Simulation summary

* ordered GaP0.5As0.5 [R-3m], on the lattice of Al2PAs: PBEsol B0 104 GPa
* ordered Sc0.5In0.5N [P4/mmm]: PBEsol B0 195 GPa
* full-Heusler YPd2Pb: PET-OMAD-S (machine-learned potential) B0 103 GPa
* ordered Cd0.5Zn0.5S [R3m]: PBEsol B0 68 GPa
* Heusler ZrNi2Ga [Fm-3m]: PBEsol B0 171 GPa
* rhombohedral Al4C3 [R-3m]: PBEsol B0 166 GPa; vs lab value: bulk modulus 233 GPa
* CaAl2C2 [P-3m1]: PET-OMat-S (machine-learned potential) B0 120 GPa
* rock-salt silver(I) chloride, at 2 GPa: PET-OMAD-S (machine-learned potential) B0 64 GPa; vs lab value: AgCl (Fm-3m) at ambient pressure: bulk modulus 44.2 GPa (single crystal, 298 K, from single-crystal elastic constants)
* ordered LiBr0.25Cl0.75 [Pm-3m]: PBEsol B0 33 GPa
* lithium antimonide [Fm-3m], -1.6% uniaxial strain along [110]: PBEsol B0 35 GPa
* B2SbP [P-4m2]: PET-OMAD-S (machine-learned potential) B0 130 GPa
* ordered CdTe0.25Se0.75 [Cm]: PET-OMAD-S (machine-learned potential) B0 47 GPa